First-principles data

Within rev-vdW-DF2, O2 adsorbed on Ir(111) precovered with 2.9 PF3 per nm² (1.03 nm² cell) is found to have a minimum bond length from adsorbed-species oxygen to surface iridium of 1.98 Å and a d(O–O) in the adsorbate of 1.41 Å.
Within r2SCAN+rVV10, oxygen atom adsorbed on the clean (110) facet of IrO<sub>2</sub> (adsorbate surface density 0.83 × 10¹⁸ m⁻²) (remark: the thin slab distorts) is found to have a min. d(O–Ir), adsorbate O to surface Ir of 1.76 Å.